F-terminated amorphous HfO2 (6.7 F nm⁻²), MoO2Cl2 adsorbed, 1.19 nm² cell; r2SCAN+rVV10 (remark: includes a rearrangement of the surface; one patch of a glass that a learned potential made; the slab has a lower form); shortest distance from the molecule's O to the surface's Hf: 2.10 Å; shortest distance from the molecule's Mo to the surface's O: 2.04 Å; elongation of the molecule's most stretched Mo-O bond on adsorption: 7 %; net Bader charge of the adsorbed molecule: -0.09 e